Computed values

In$_4$BiTe$_3$ [I4/mmm] | GGA-PBEsol | D(E) averaged from about 0.2 eV below to about 0.2 eV above E$_F$: 0.362 states/eV per atom
GaAl3SbAs3 [P3m1] | PBE0 | cell volume per atom: 24 A^3/atom
Co$_2$Ni$_2$GeSi [P4/mmm], constrained to the Ni$_2$Pd$_2$GeSi lattice | TASK | total magnetic moment per atom: 0.3 Bohr magnetons per atom
BeCuGaTe$_3$ [Cc] | MACE-MPA-0+D3(BJ) (machine-learned potential) | bulk modulus B: 59 GPa
HfZrTaNbSn$_2$ [Aem2] | GGA-PBEsol | cell volume per atom: 21 A^3/atom
Ca$_2$MnBiO$_6$ [C2/m], under uniaxial strain of -2.4% in the [010] direction | v2-sregTM | total magnetic moment per atom: 0.3 Bohr magnetons per atom
V$_7$Rh [I4/mmm] | DFT-LDA | computed bandgap energy: 0.0 eV
BaSi$_7$P$_{10}$ [P1] | HSE06 hybrid DFT | computed direct gap E$_g$,dir: 1.523 eV
Mn$_4$Co$_3$Ni [P4/mmm] | PET-OMat-S (machine-learned potential) | bulk modulus B: 162 GPa
MgCd$_3$Zn$_2$S$_6$ [P3m1], biaxial ε$_∥$ = -2%, (11$\bar{2}$0) plane | HSE06 hybrid DFT | electron effective mass: 0.21 m_0
W$_2$Mo$_2$NbCrC$_6$ [Cm], biaxial ε$_∥$ = -3.6%, (001) plane | PET-OMAD-S (machine-learned potential) | strain energy E$_s$: 63.34 meV per atom | average in-plane stress (tensile positive): -29.55 GPa
Ag$_3$AsS$_4$ [Pmn2$_1$], strained +2.25% in shear between [100] and [010] | r²SCAN50 | computed direct gap E$_g$,dir: 4.360 eV
C$_{15}$H$_{26}$O$_3$S [P1] | rVV10 | distance from oxygen to the furthest atom in its first coordination sphere: 1.551 angstrom
Pb$_3$Nb$_2$O$_8$ [R$\bar{3}$m] | HSE06 hybrid DFT | cell volume per atom: 16 A^3/atom
cubic perovskite RbPbCl3 [Pm-3m] | HSE06 hybrid DFT | computed direct gap E$_g$,dir: 2.814 eV | total-energy difference E − E_R$\bar{3}$c: 32.55 meV per atom
BaAl2Mn2O8 [P-3] | r2SCAN meta-GGA | highest spin moment of any atom: 2.629 μ_B
Ba$_4$Ni [Pm$\bar{3}$m] | HISS | Poisson's ratio from the Hill-averaged bulk and shear moduli: 0.243 | longitudinal sound speed in the polycrystalline material: 2.498 km/s | transverse sound velocity v$_t$ of the polycrystalline aggregate: 1.456 km/s | Debye temperature from elastic constants: 128.5 K
hcp Mg, (0001) plane strained biaxially by +3%, remaining dimensions unchanged | TPSS | mean Fermi velocity ⟨v$_F$⟩: 10.08 10⁵ m/s | average in-plane stress (tensile positive): 2.424 GPa
BaAgCl$_6$ [R$\bar{3}$m] | r2SCAN meta-GGA | cell volume per atom: 26 A^3/atom
Fe$_2$CoGe [P4/mmm] | HSE03 (remark: doubtful; without LO-TO splitting) | highest optical phonon frequency at Γ: 272 1/cm
Ni$_5$Al$_4$Ge [P4/mmm] | GGA-PBEsol (remark: without LO-TO splitting) | highest optical phonon frequency at Γ: 375 1/cm
Ni$_2$SnSb [P$\bar{6}$m2], biaxial ε$_∥$ = +0.75%, (11$\bar{2}$0) plane | PET-OMat-S (machine-learned potential) | strain energy E$_s$: 0.866 meV per atom | average in-plane stress (tensile positive): 1.036 GPa
NaBiS$_2$ [R3m], R3m ordering, 55% unlike pairs | GGA-PBEsol | ΔE$_f$: -0.7 eV atom⁻¹
In2CoNiSn2 [R3m], +1.6% biaxial strain in the (11-20) plane | PET-MAD-S 1.6 (machine-learned potential) | strain energy E$_s$: 4.761 meV per atom | average in-plane stress (tensile positive): 2.413 GPa